Compound, Space group, Case, Functional, Calculated smallest direct gap [eV], Directional harmonic mean hole mass ⟨1/mh*⟩⁻¹ [m_0], Strain energy per atom [meV atom⁻¹], Average in-plane stress (tensile positive) [GPa]
orthorhombic ScHfNO2, I212121, "(001) biaxial strain, ε∥ = +2%, ε⊥ = 0", HSE06, 3.856, 0.906, 15.15, 9.946